CrInO₃ (011̄2) (space group R3̄), on: cation / DFT (r2SCAN) (remark: with the H2O split) / energy change upon H₂O adsorption on a metal or metalloid ion: -1.39 eV / adsorption energy difference (H₂O minus NH₃) at a metal or metalloid cation site: -0.01 eV